DFT results

| crystal | space group | case | theory | result |
|---|---|---|---|---|
| Ba1 Ge1 Na2 S1 Se3 | Cm | (001) biaxial strain, ε_∥ = +2%, ε_⊥ = 0 | GLLB-SC | hole mass (harmonic mean over directions) 1.214 m_e |
| La4 O1 Pb2 | I4/mmm | -2.4% uniaxial strain parallel to [100] | GGA-PBEsol | density of states within about 0.2 eV of the Fermi level 1.207 states/eV per atom; energy relative to the unstrained cell 4.912 meV/atom; uniaxial stress, positive in tension -2.007 GPa |
| Co3 Fe3 Pd2 | Fmmm | - | GGA-PBEsol | lattice constant a 7.203 Å; lattice constant b 7.276 Å; lattice constant c 7.291 Å; density 9.686 g/cm³; mean distance to the nearest neighbour 2.560 Å |
| Ca1 Cs1 I1 O6 Sr1 | R3 | - | SevenNet-l3i5 (machine-learned potential) | formation energy -1.7 eV/atom |